Simulation summary

Calculations on CrPtSe₄ in C2/m, #12 with r2SCAN+rVV10 yield an atomic volume of 20.6 A^3/atom. With r2SCAN, we obtain for Al₈AgCa₃ in R3m, #160 an atomic volume of 20.5 A^3/atom.